Calculated properties

OH-terminated amorphous SiO2 (4.1 OH nm⁻²), C atom (in C6H16NSi; bonded to 3 H and C; one of 2 alike) of the adsorbed product of the step O-H* + SiMe3(NEt2) → O-SiMe2(NEt2)* + CH4, adsorption density 0.69 nm⁻² by PBEsol ΔSCF on r2SCAN+rVV10 geometries (remark: its lab check passed, but had no case like this; one small patch, and a learned potential made the glass; the surface is metastable, as it has a lower form; the product may have lower forms) → C 1s XPS binding energy referred to the vacuum level of the surface before adsorption and calibrated to a single measured peak 290.01 eV